crystal & space group & theory & result \\
\hline
orthorhombic Li$_2$(OH)Cl (lithium hydroxide chloride) & #62 & r2SCAN meta-GGA & nearest neighbours (O–H) 0.97 Å; nearest neighbours (Li–O) 1.92 Å; nearest neighbours (Li–Cl) 2.40 Å \\
hexagonal MgAg$_6$Ga$_4$ & #187 & r2SCAN meta-GGA & mean Bader charge (Mg) 1.55 e; mean Bader charge (Ag) -0.30 e; mean Bader charge (Ga) 0.06 e \\
cubic PbSe$_2$ (lead diselenide) & #205 & r2SCAN+rVV10 & mean Bader charge (Pb) 0.94 e; mean Bader charge (Se) -0.47 e \\
monoclinic Cs$_2$NaCrO$_4$ & #4 & HSE06 hybrid DFT & sizes of the largest moments within atomic spheres (Cr) 0.78 μB \\